Simulation summary

ordered Sc0.125Al0.875N (space group #8), substitutional Cd impurity at the Sc site, ordered alloy | HSE06 (remark: this charge state isn't settled) | nearest-neighbour distance d_NN of Cd (neighbour: N), charge +2 2.14 Å | magnitude of the Cd displacement from its lattice site for defect charge +2 0.02 Å | nearest-neighbour distance d_NN of Cd (neighbour: N), charge +1 2.07 Å | magnitude of the Cd displacement from its lattice site for defect charge +1 0.09 Å | nearest-neighbour distance d_NN of Cd (neighbour: N), charge 0 2.11 Å | magnitude of the Cd displacement from its lattice site for defect charge 0 0.11 Å